Simulation summary

perovskite CaSnO3 was studied in DFT (r2SCAN), where its elastic tensor component C44 equals 80.7 GPa, its elastic tensor component C55 equals 90.8 GPa and its elastic tensor component C66 equals 99.4 GPa.

Within r²SCAN+U, monoclinic Ag(VO)2(PO4)2 (P21/c) is found to have an elastic tensor component C46 of -2.2 GPa.

triclinic C14H28Eu2N4O24 (P-1) was studied in r²SCAN+rVV10, where its elastic tensor component C44 equals 13.6 GPa, its elastic tensor component C55 equals 15.6 GPa, its elastic tensor component C66 equals 10.1 GPa, its elastic tensor component C14 equals -1.4 GPa, its elastic tensor component C15 equals 2.2 GPa and its elastic tensor component C16 equals -1.1 GPa.

Within DFT (r2SCAN), monoclinic LaZrTa3O11 (C2) is found to have an elastic tensor component C46 of -1.4 GPa.

CuBC4N4 (P-43m) was studied in DFT (r2SCAN), where its elastic tensor component C11 equals 74.0 GPa, its elastic tensor component C12 equals 65.1 GPa and its elastic tensor component C44 equals 10.4 GPa.

Within DFT (r2SCAN), YMg3Co (P21/m) is found to have an elastic tensor component C44 of 5.9 GPa, an elastic tensor component C55 of 10.0 GPa, an elastic tensor component C66 of 31.8 GPa, an elastic tensor component C15 of 12.8 GPa, an elastic tensor component C25 of -0.3 GPa and an elastic tensor component C35 of -4.5 GPa.

Fe3Pd13 (Amm2) was studied in DFT (r2SCAN), where its elastic tensor component C11 equals 234 GPa, its elastic tensor component C12 equals 170 GPa, its elastic tensor component C13 equals 148 GPa, its elastic tensor component C22 equals 229 GPa, its elastic tensor component C23 equals 156 GPa and its elastic tensor component C33 equals 229 GPa.

Within DFT (r2SCAN), orthorhombic RhGeTe (Pbca) is found to have an elastic tensor component C44 of 68.8 GPa, an elastic tensor component C55 of 66.1 GPa and an elastic tensor component C66 of 81.4 GPa.